CoLi4Mn3O8 (C2/m) | r²SCAN+U | bipolar energy splitting 0.00 eV
Co3Cr3Se8 (R-3m) | r2SCAN | bipolar energy splitting 0.13 eV